amorphous In-Ga-Sn oxide (In:Ga:Sn = 1:1:1) was studied in DFT (r2SCAN) (remark: a learned potential made the glass; not checked against measurements), where its share of O atoms that are 2-coordinate equals 3 %, its share of O atoms that are 3-coordinate equals 78 % and its share of O atoms that are 4-coordinate equals 19 %. Within DFT (r2SCAN), a-In-Al-Zn-O with an In:Al:Zn atomic ratio of 1:1:1 (remark: a learned potential made the glass; not checked against measurements) is found to have a share of O atoms that are 2-coordinate of 1 %, a share of O atoms that are 3-coordinate of 57 %, a share of O atoms that are 4-coordinate of 42 % and a share of O atoms that are 5-coordinate of 1 %. a-Al-Sn-Zn-O with an Al:Sn:Zn atomic ratio of 1:2:4 was studied in DFT (r2SCAN) (remark: a learned potential made the glass; not checked against measurements), where its share of O atoms that are 2-coordinate equals 1 %, its share of O atoms that are 3-coordinate equals 51 %, its share of O atoms that are 4-coordinate equals 47 % and its share of O atoms that are 5-coordinate equals 1 %. amorphous In-Ga-Zn oxide (In:Ga:Zn = 1:1:2) was studied in DFT (r2SCAN) (remark: a learned potential made the glass), where its share of O atoms that are 2-coordinate equals 0 %, its share of O atoms that are 3-coordinate equals 43 %, its share of O atoms that are 4-coordinate equals 57 % and its share of O atoms that are 5-coordinate equals 0 %.